{"compound": "perovskite KMgF3", "space_group": "Pm-3m", "system": "+3% biaxial strain in the (001) plane", "method": "HSE06@PBE", "theoretical smallest direct gap [eV]": 9.465}